Compound	Symmetry	Functional	Remark	Energy of mixing ΔE_mix (reference states: K2CaSnO4 and Rb2CaSnO4, both in space group P2/m) [meV/atom]
Ca1 K1 O4 Rb1 Sn1	P2/m, #10	LDA	doubtful: it includes the strain energy of another functional's geometry	-13.13